Calculated properties

According to r²SCAN, YMnGa (Pnma) has a principal component of the electric field gradient at the yttrium site of -2.64 ×10²¹ V/m², an yttrium electric field gradient (EFG) asymmetry parameter of 0.96, a principal component of the electric field gradient at the manganese site of 1.58 ×10²¹ V/m², a manganese electric field gradient (EFG) asymmetry parameter of 0.29, a magnitude of the Mn quadrupole coupling constant of 12.6 MHz and a highest pure quadrupole resonance frequency of manganese of 3.72 MHz.
At the r²SCAN level, monoclinic In2Ge2O7 shows a principal component of the electric field gradient at the indium site of 6.06 ×10²¹ V/m², an indium electric field gradient (EFG) asymmetry parameter of 0.70, a magnitude of the In quadrupole coupling constant of 113 MHz, a highest pure quadrupole resonance frequency of indium of 18.1 MHz, a principal component of the electric field gradient at the germanium site of 5.43 ×10²¹ V/m² and a germanium electric field gradient (EFG) asymmetry parameter of 0.26.
According to r²SCAN, SrCaB2O5 (Pbca) has a principal component of the electric field gradient at the strontium site of -6.49 ×10²¹ V/m², a strontium electric field gradient (EFG) asymmetry parameter of 0.96, a magnitude of the Sr quadrupole coupling constant of 47.8 MHz, a highest pure quadrupole resonance frequency of strontium of 7.34 MHz, a principal component of the electric field gradient at the calcium site of 1.33 ×10²¹ V/m² and a calcium electric field gradient (EFG) asymmetry parameter of 0.58.
According to r²SCAN, Ba2In4Ga3Al (P-4m2) has a principal component of the electric field gradient at the barium site of 3.46 ×10²¹ V/m², a barium electric field gradient (EFG) asymmetry parameter of 0.20, a magnitude of the Ba quadrupole coupling constant of 19.8 MHz, a highest pure quadrupole resonance frequency of barium of 9.95 MHz, a principal component of the electric field gradient at the aluminum site of -1.97 ×10²¹ V/m² and an aluminum electric field gradient (EFG) asymmetry parameter of 0.00.
At the r²SCAN level, tetragonal AlZn3Ag4Ba2 (P-4m2) shows a principal component of the electric field gradient at the barium site of 2.10 ×10²¹ V/m², a barium electric field gradient (EFG) asymmetry parameter of 0.96, a magnitude of the Ba quadrupole coupling constant of 12.0 MHz, a highest pure quadrupole resonance frequency of barium of 6.85 MHz, a principal component of the electric field gradient at the aluminum site of -0.59 ×10²¹ V/m² and an aluminum electric field gradient (EFG) asymmetry parameter of 0.00.
According to r2SCAN+rVV10, hexagonal NpFrTe2 (P63/mmc) has a principal component of the electric field gradient at the francium site of -26.3 ×10²¹ V/m², a francium electric field gradient (EFG) asymmetry parameter of 0.04, a principal component of the electric field gradient at the tellurium site of 1.01 ×10²¹ V/m² and a tellurium electric field gradient (EFG) asymmetry parameter of 0.86.
At the r2SCAN+rVV10 level, rhombohedral PbCaTl2I6 (R3) shows a principal component of the electric field gradient at the calcium site of 0.24 ×10²¹ V/m², a calcium electric field gradient (EFG) asymmetry parameter of 0.00, a magnitude of the Ca quadrupole coupling constant of 0.238 MHz, a highest pure quadrupole resonance frequency of calcium of 0.051 MHz, a principal component of the electric field gradient at the lead site of 1.52 ×10²¹ V/m² and a lead electric field gradient (EFG) asymmetry parameter of 0.00.
According to r2SCAN+U, orthorhombic CoSrO3 (Cmc21) has a principal component of the electric field gradient at the strontium site of -1.55 ×10²¹ V/m², a strontium electric field gradient (EFG) asymmetry parameter of 0.26, a magnitude of the Sr quadrupole coupling constant of 11.4 MHz and a highest pure quadrupole resonance frequency of strontium of 1.90 MHz.
At the r²SCAN level, cubic Cr4AlMnS8 (F-43m) shows a principal component of the electric field gradient at the manganese site of 0.00 ×10²¹ V/m², a principal component of the electric field gradient at the aluminum site of 0.00 ×10²¹ V/m², a principal component of the electric field gradient at the chromium site of -0.53 ×10²¹ V/m², a chromium electric field gradient (EFG) asymmetry parameter of 0.00, a magnitude of the Cr quadrupole coupling constant of 1.91 MHz and a highest pure quadrupole resonance frequency of chromium of 0.956 MHz.
At the r²SCAN level, trigonal ErLi3As2 (P-3m1) shows a principal component of the electric field gradient at the arsenic site of 0.78 ×10²¹ V/m², an arsenic electric field gradient (EFG) asymmetry parameter of 0.00, a magnitude of the As quadrupole coupling constant of 5.84 MHz and a highest pure quadrupole resonance frequency of arsenic of 2.92 MHz.
According to r²SCAN, Au5Zn4Bi (P4/mmm) has a principal component of the electric field gradient at the bismuth site of 31.4 ×10²¹ V/m², a bismuth electric field gradient (EFG) asymmetry parameter of 0.00, a magnitude of the Bi quadrupole coupling constant of 320 MHz and a highest pure quadrupole resonance frequency of bismuth of 53.4 MHz.
According to r2SCAN+rVV10, monoclinic ZrNa2TeSe2 (C2/m) has a principal component of the electric field gradient at the selenium site of -2.58 ×10²¹ V/m² and a selenium electric field gradient (EFG) asymmetry parameter of 0.84.
According to r²SCAN, Sr3RhTiO7 (I4mm) has a principal component of the electric field gradient at the rhodium site of -5.89 ×10²¹ V/m², a rhodium electric field gradient (EFG) asymmetry parameter of 0.00, a principal component of the electric field gradient at the titanium site of 0.11 ×10²¹ V/m², a titanium electric field gradient (EFG) asymmetry parameter of 0.00, a magnitude of the Ti quadrupole coupling constant of 0.677 MHz and a highest pure quadrupole resonance frequency of titanium of 0.145 MHz.
According to r²SCAN, orthorhombic MoTiZr (Imma) has a principal component of the electric field gradient at the zirconium site of 4.13 ×10²¹ V/m², a zirconium electric field gradient (EFG) asymmetry parameter of 0.97, a magnitude of the Zr quadrupole coupling constant of 17.6 MHz, a highest pure quadrupole resonance frequency of zirconium of 4.67 MHz, a principal component of the electric field gradient at the titanium site of 2.40 ×10²¹ V/m² and a titanium electric field gradient (EFG) asymmetry parameter of 0.85.
According to r²SCAN, orthorhombic Ag2GeO3 (P212121) has a principal component of the electric field gradient at the germanium site of -6.85 ×10²¹ V/m², a germanium electric field gradient (EFG) asymmetry parameter of 0.83, a magnitude of the Ge quadrupole coupling constant of 32.5 MHz and a highest pure quadrupole resonance frequency of germanium of 5.09 MHz.
At the r²SCAN level, rhombohedral ZnPtPdY (R3m) shows a principal component of the electric field gradient at the yttrium site of -6.25 ×10²¹ V/m², an yttrium electric field gradient (EFG) asymmetry parameter of 0.00, a principal component of the electric field gradient at the palladium site of 7.58 ×10²¹ V/m², a palladium electric field gradient (EFG) asymmetry parameter of 0.00, a magnitude of the Pd quadrupole coupling constant of 121 MHz and a highest pure quadrupole resonance frequency of palladium of 36.3 MHz.
At the r²SCAN level, tetragonal Pt3LaB (P4mm) shows a principal component of the electric field gradient at the lanthanum site of -3.39 ×10²¹ V/m², a lanthanum electric field gradient (EFG) asymmetry parameter of 0.00, a magnitude of the La quadrupole coupling constant of 16.9 MHz, a highest pure quadrupole resonance frequency of lanthanum of 3.61 MHz, a principal component of the electric field gradient at the boron site of -0.62 ×10²¹ V/m² and a boron electric field gradient (EFG) asymmetry parameter of 0.00.
According to r2SCAN+U, trigonal GaCoNaF6 (P-31c) has a principal component of the electric field gradient at the fluorine site of -7.66 ×10²¹ V/m² and a fluorine electric field gradient (EFG) asymmetry parameter of 0.91.
At the r²SCAN level, monoclinic CuHf4Si4 (C2/m) shows a principal component of the electric field gradient at the copper site of -3.02 ×10²¹ V/m², a copper electric field gradient (EFG) asymmetry parameter of 0.06, a magnitude of the Cu quadrupole coupling constant of 16.0 MHz and a highest pure quadrupole resonance frequency of copper of 8.03 MHz.
According to r²SCAN, rhombohedral AmLa6O12 (R-3) has a principal component of the electric field gradient at the lanthanum site of -17.5 ×10²¹ V/m², a lanthanum electric field gradient (EFG) asymmetry parameter of 0.62, a magnitude of the La quadrupole coupling constant of 87.3 MHz and a highest pure quadrupole resonance frequency of lanthanum of 18.0 MHz.
At the r²SCAN level, monoclinic Pt3PdRh4 (C2/m) shows a principal component of the electric field gradient at the palladium site of 1.07 ×10²¹ V/m², a palladium electric field gradient (EFG) asymmetry parameter of 0.03, a magnitude of the Pd quadrupole coupling constant of 17.1 MHz and a highest pure quadrupole resonance frequency of palladium of 5.13 MHz.
According to r²SCAN, hexagonal Zn3Cu2Hf (P63/mmc) has a principal component of the electric field gradient at the hafnium site of -12.1 ×10²¹ V/m², a hafnium electric field gradient (EFG) asymmetry parameter of 0.00, a magnitude of the Hf quadrupole coupling constant of 984 MHz, a highest pure quadrupole resonance frequency of hafnium of 211 MHz, a principal component of the electric field gradient at the copper site of -0.49 ×10²¹ V/m² and a copper electric field gradient (EFG) asymmetry parameter of 0.00.
According to r2SCAN+rVV10, tetragonal SnMnTl2Te4 (I-42m) has a principal component of the electric field gradient at the tin site of 0.04 ×10²¹ V/m², a tin electric field gradient (EFG) asymmetry parameter of 0.00, a principal component of the electric field gradient at the tellurium site of 43.1 ×10²¹ V/m² and a tellurium electric field gradient (EFG) asymmetry parameter of 0.09.
According to r²SCAN, CaHf2ZrN4 (Imma) has a principal component of the electric field gradient at the calcium site of 1.05 ×10²¹ V/m², a calcium electric field gradient (EFG) asymmetry parameter of 0.10, a magnitude of the Ca quadrupole coupling constant of 1.03 MHz, a highest pure quadrupole resonance frequency of calcium of 0.221 MHz, a principal component of the electric field gradient at the zirconium site of 1.40 ×10²¹ V/m² and a zirconium electric field gradient (EFG) asymmetry parameter of 0.54.